{"formula": "gaseous Cu(MeCp)2⁻", "case": "singlet, anion of: bis(methylcyclopentadienyl)copper", "xc": "ωB97X-D3(BJ)", "length of the shortest bond between central Cu and ligand C [Å]": 2.068, "maximum centre-to-ligand Cu–C distance [Å]": 3.028, "MeCp-Cu-MeCp angle [degrees]": 140}